Rh2PtTi2Al2 in P2_1/m, 2/2 superlattice by HSE06 -> volume per atom 15.4 Å³/atom
α-MoB2 in P6/mmm by WC -> density of states N(E) averaged over approximately E_F ± 0.4 eV 0.491 states/eV per atom
BaHOBr in P6_3mc by MACE-MPA-0 (machine-learned potential) -> volume per atom 24.6 Å³/atom
Al3SbTe2 in I4/mmm by r2SCAN -> volume per atom 24.3 Å³/atom